DFT results

ilmenite AgSbO3 in R-3 was studied in r²SCAN, where its total magnetic moment per atom equals 0.00 μB/atom.